Computed values

When LaAgGa2Al (I-4m2) is calculated with optPBE-vdW, the calculated bandgap energy is 0.0 eV.

We ran GGA-PBEsol on HfZrCu₆(112̄0) surface (R3̄, no. 148) (3.7 Å film) and found that its calculated bandgap energy is 0.0 eV.